Calculated properties

Formula  Case  Functional  Remark  Hf-177 isotropic HFCC [MHz]  Dipolar ¹⁷⁷Hf hyperfine coupling constant T (A∥ = a_iso + 2T) [MHz]
monoclinic HfO2  complex of a tantalum-on-hafnium substitution and an indium-on-hafnium substitution, charge -1, spin 1/2, about C1 symmetry, nucleus: Hf with 7 O at 2.04 to 2.24 Å, 3.41 Å from the atom with the most spin  PBEsol on HSE06 geometries  hardly checked against measurements for such a metal; the isotropic part lacks core polarization  26.4  -0.58